{"formula": "Nb2O2IBr3", "sg": "#1", "case": "+1% uniaxial strain parallel to [010]", "xc": "rVV10", "lowest zone-center optical phonon frequency (negative if imaginary) [cm^-1]": 60.94}
{"formula": "MoSi2-type Cr2Al", "xc": "MACE-MPA-0 (machine-learned potential)", "lowest zone-center optical phonon frequency (negative if imaginary) [cm^-1]": 173.9}
{"formula": "Pd3In2S2", "sg": "#166", "xc": "PET-OMAD-S (machine-learned potential)", "lowest zone-center optical phonon frequency (negative if imaginary) [cm^-1]": 50.95}
{"formula": "InGa3Te3Se", "sg": "P3m1", "case": "+0.75% biaxial strain in the (0001) plane", "xc": "r²SCAN+D3(BJ)", "lowest zone-center optical phonon frequency (negative if imaginary) [cm^-1]": 16.52}